DFT results

According to SCAN, Ni3B (trinickel boride) in Pnma, no. 62 (-2.4% uniaxial strain along [010]) has a density of states within about 0.4 eV of the Fermi level of 0.850 states/eV per atom.

According to PBEsol, FeGa2Te4 in P-42m, no. 111 (at 6 GPa) has a density of states within about 0.4 eV of the Fermi level of 0.510 states/eV per atom and a largest spin moment on one atom of 2.732 μB.

According to LDA, ZrMo7Si8 in Pmmm has a density of states within about 0.4 eV of the Fermi level of 0.677 states/eV per atom.

At the PBE level, PtSSe in P-1, no. 2 (P-1 order with 54% unlike pairs) shows a density of states within about 0.4 eV of the Fermi level of 0.198 states/eV per atom.

According to rev-vdW-DF2, ordered NbWSe2.5Te1.5 in P3m1, no. 156 (+1% biaxial strain in the (0001) plane) has a density of states within about 0.4 eV of the Fermi level of 0.421 states/eV per atom, an energy relative to the unstrained cell of 2.251 meV/atom and a mean in-plane stress, positive in tension of 1.718 GPa.

According to revTPSS, B7N6Sb in I-4m2, no. 119 has a density of states within about 0.4 eV of the Fermi level of 0.077 states/eV per atom.

According to LDA, TaNb2Ru9 in P4/mmm (-2.4% uniaxial strain along [110]) has a density of states within about 0.4 eV of the Fermi level of 1.108 states/eV per atom.

At the PBEsol level, Fe2Mn in C2/m, no. 12 (-2.4% uniaxial strain along [001]) shows a density of states within about 0.4 eV of the Fermi level of 1.161 states/eV per atom, a largest spin moment on one atom of 1.334 μB, an energy relative to the unstrained cell of 7.701 meV/atom and a uniaxial stress, positive in tension of -9.954 GPa.

At the LDA level, GeTi5C5Sn in Cm shows a density of states within about 0.4 eV of the Fermi level of 0.337 states/eV per atom.

At the PBEsol level, CHfNZr in P21/m, no. 11 shows a density of states within about 0.4 eV of the Fermi level of 0.241 states/eV per atom and an energy relative to the P2/m order with 25% unlike pairs of -0.627 meV/atom.

At the PBEsol level, CrHf2N4Ti in P2/m, no. 10 shows a density of states within about 0.4 eV of the Fermi level of 0.427 states/eV per atom and a largest spin moment on one atom of 1.854 μB.

According to PBEsol, HfO8Ti2V in P-4m2, no. 115 (+1.2% biaxial strain in the (001) plane) has a density of states within about 0.4 eV of the Fermi level of 0.266 states/eV per atom, a spin polarisation near the Fermi level of 78.07 %, a largest spin moment on one atom of 0.845 μB, an energy relative to the unstrained cell of 3.059 meV/atom and a mean in-plane stress, positive in tension of 3.573 GPa.

When MnZn3 (α) is measured, the ordered moment is 2.5 μB (for Mn, neutron diffraction). According to PBEsol, MnZn3 in P4/mmm, no. 123 has a density of states within about 0.4 eV of the Fermi level of 0.429 states/eV per atom and a largest spin moment on one atom of 3.014 μB.

According to PW91, WTi3O8 in C222 (-1.5% biaxial strain in the (010) plane) (remark: doubtful: the average over energy may be far from the value at the Fermi level itself, and can even change the other way) has a density of states within about 0.4 eV of the Fermi level of 0.481 states/eV per atom and a spin polarisation near the Fermi level of 52.62 %.

At the LDA (VWN) level, N3Sc2Y in P-3m1, no. 164 (+1% biaxial strain in the (0001) plane) shows a density of states within about 0.4 eV of the Fermi level of 0.042 states/eV per atom.

At the PBE+D3(BJ) level, Ag3CuIn8 in C222 (remark: doubtful) shows a density of states within about 0.4 eV of the Fermi level of 0.323 states/eV per atom.